{"compound": "Zr₃CrAl₃Ge₂", "space_group": "No. 189", "method": "DFT-r2SCAN", "calculated band gap [eV]": 0.0}
{"compound": "IrPtZn₂", "space_group": "No. 123", "method": "DFT-r2SCAN", "electrons per atom (filled shells, Ir 5d)": 8.5, "band centre from the Fermi level (filled shells, Ir 5d) [eV]": -2.28, "electrons per atom (filled shells, Pt 5d)": 9.3, "band centre from the Fermi level (filled shells, Pt 5d) [eV]": -3.23, "electrons per atom (filled shells, Zn 3d)": 10, "band centre from the Fermi level (filled shells, Zn 3d) [eV]": -7.00}
{"compound": "Tl₃CeAc₂Se₆", "space_group": "No. 12", "method": "r²SCAN+rVV10", "nearest neighbours (Ce–Se) [Å]": 3.00, "nearest neighbours (Ac–Se) [Å]": 3.10, "nearest neighbours (Tl–Se) [Å]": 3.32}
{"compound": "La₂MgIn₈", "space_group": "No. 123", "method": "DFT-r2SCAN", "remark": "metallic, and in good metals electrons carry most of the heat", "bulk over shear modulus": 2.01, "longitudinal sound speed [km/s]": 3.49, "transverse sound speed [km/s]": 1.91, "mean sound speed [km/s]": 2.13, "Debye temperature [K]": 211, "minimum lattice thermal conductivity [W/(m K)]": 0.45}
{"compound": "C12H16N6O2", "space_group": "C2/c", "method": "r²SCAN+rVV10", "electrons per atom (filled shells, N 2p)": 3.7, "band centre from the valence band top (filled shells, N 2p) [eV]": -4.63}
{"compound": "BaMg₃(P₂O₇)₂", "space_group": "No. 14", "method": "DFT-r2SCAN", "distance to the next valence band [eV]": 0.00}
{"compound": "La₂Au₃GaAl₄", "space_group": "No. 115", "method": "DFT-r2SCAN", "volume [Å³/atom]": 21}
{"compound": "LaAg₃Al₂", "space_group": "No. 63", "method": "DFT-r2SCAN", "plasma frequency [eV]": 3.50, "rms Fermi velocity [×10⁵ m/s]": 4.77, "resistivity times mean free path [×10⁻¹⁶ Ω m²]": 20.3, "lowest plasma frequency [eV]": 3.25, "highest plasma frequency [eV]": 3.83, "resistivity times mean free path along best axis [×10⁻¹⁶ Ω m²]": 16.3}